formula & system & theory & remark & adsorption energy for molecular (undissociated) adsorption, negative if favourable [eV] \\
\hline
clean (010) surface of orthorhombic NiSi (Pnma, b < a and b < c) & tetrakis(dimethylamido)hafnium adsorbed on a full inhibitor layer of butanethiol (bound by BuSH → C4H9S* + H*; 4.4 per nm²), less one molecule per cell,, 1.13 nm² supercell & optB88-vdW//r2SCAN+rVV10 & not checked against measurements; crowded by its periodic images; the reference layer relaxed to a lower form; the slab has a lower form & -0.87 \\
bare W(110) & Mo(CO)6 adsorbed on a full inhibitor layer of 1-octanethiol (bound by OctSH → C8H17S* + ½ H2; 6.1 per nm²), less one molecule per cell,, 1.48 nm² cell & rev-vdW-DF2//r2SCAN+rVV10 & not checked against measurements & -0.19 \\
bare Cu(111) & HfCl4 adsorbed on a full inhibitor layer of imidazole (bound by imidazole → C3H3N2* + ½ H2; 6.1 per nm²), 1.48 nm² cell & r2SCAN+rVV10 & not checked against measurements & -0.46 \\
methylated amorphous SiO2 with 2.8 Si-CH3/nm² and 1.4 OH/nm² (model of SiOCH) & bis(1-dimethylamino-2-propoxo)copper adsorbed on a full inhibitor layer of (dimethylamino)trimethylsilane (bound by SiMe3(NMe2) + H* → SiC3H9* + C2H7N; 0.7 per nm²), 1.45 nm² supercell & r2SCAN+rVV10 & not checked against measurements; one patch of a glass that a learned potential made; the slab may have a lower form & -0.88 \\
clean Ru(0001) & tris(acetylacetonato)ruthenium adsorbed on a full inhibitor layer of bis(dimethylamino)dimethylsilane (bound by SiMe2(NMe2)2 → SiC6H17N2* + ½ H2; 1.9 per nm²), less one molecule per cell,, 1.57 nm² supercell & r2SCAN+rVV10 & not checked against measurements; it binds more strongly between the inhibitors & -1.33 \\
clean (100) surface of TiN & tricarbonyl(trimethylenemethane)ruthenium adsorbed on a full inhibitor layer of pinacolborane (bound by HBpin → HBpin*; 2.2 per nm²), less one molecule per cell,, 1.78 nm² supercell & rev-vdW-DF2//r2SCAN+rVV10 & not checked against measurements; its electronic state is in doubt; the inhibitors move aside, over an unknown barrier & -0.99 \\
amorphous MoO3 with 4.1 OH per nm² (a model of molybdenum's native oxide) & MoO2Cl2 adsorbed on a full inhibitor layer of acetic acid (bound by AcOH + OH* → C2H3O2* + H2O; 4.1 per nm²), less one molecule per cell,, 1.46 nm² cell & optB88-vdW//r2SCAN+rVV10 & not checked against measurements; a structure isn't fully relaxed; one patch of a glass that a learned potential made; the reference layer relaxed to a lower form & -0.68 \\
hydroxylated rutile SnO2(110), with 4.7 terminal OH and 4.7 bridging OH per nm² & RuO4 adsorbed, 1.29 nm² cell & r2SCAN+rVV10 & not checked against measurements; sensitive to the slab's thickness & -0.49 \\
a-HfO2 with a surface OH coverage of 6.7 per nm² & HfCl4 adsorbed on a full inhibitor layer of butyl(dimethylamino)dimethylsilane (bound by SiMe2(nBu)(NMe2) + H* → SiC6H15* + C2H7N; 2.5 per nm²), less one molecule per cell,, 1.19 nm² supercell & r2SCAN+rVV10 & not checked against measurements; includes a rearrangement of the surface; one patch of a glass that a learned potential made & -1.65 \\
β-Si3N4(0001) with Cl and NH coverages of 6.0 and 6.0 nm⁻² & (cyclopentadienyl)tris(dimethylamido)hafnium adsorbed, 1.50 nm² supercell & r2SCAN+rVV10 & not checked against measurements & -0.63 \\
bare cubic TaN(100), distorted & 3-hexyne adsorbed, 1.54 nm² supercell & RPBE//r2SCAN+rVV10 & not checked against measurements; a structure isn't fully relaxed; its electronic state is in doubt; the ideal slab's distortion is peculiar to this cell & -0.94 \\
hydroxylated monoclinic ZrO2(-111), with 4.5 bridging OH per nm², carrying the product of O-H* + Mo(NtBu)2(NMe2)2 → O-Mo(NtBu)2(NMe2)* + HNMe2 & H2 adsorbed, 1.33 nm² supercell & ωB97M-V//r2SCAN+rVV10 & not checked against measurements & -0.11 \\
a-Al2O3 with a surface OH coverage of 7.2 per nm² & MoO2Cl2 adsorbed on a full inhibitor layer of (dimethylamino)dimethyl(3,3,3-trifluoropropyl)silane (bound by SiMe2(C2H4CF3)(NMe2) + H* → SiC5H10F3* + C2H7N; 1.8 per nm²), less one molecule per cell,, 1.11 nm² supercell & HSE06-D3(BJ)//r2SCAN+rVV10 & not checked against measurements; one patch of a glass that a learned potential made; the slab has a lower form & -1.61 \\
clean Pt(111) & tricarbonyl(trimethylenemethane)ruthenium adsorbed on a full inhibitor layer of butylphosphonic acid (bound by BuPO3H2 → PC4H10O3* + ½ H2; 4.8 per nm²), 1.67 nm² supercell & optB88-vdW//r2SCAN+rVV10 & not checked against measurements & -0.46 \\